Simulation summary

Within mBEEF, Pt6TeSe5 in R32 (remark: doubtful: the cell and its end members may not have kept one structure) is found to have a mixing energy relative to PtTe and PtSe in the P63/mmc structure of -0.291 meV atom⁻¹. Pt3Te2Se in R32 was studied in PET-MAD-S 1.6 (machine-learned potential) (remark: doubtful: the cell and its end members may not have kept one structure), where its mixing energy relative to PtTe and PtSe in the P63/mmc structure equals 1.560 meV atom⁻¹.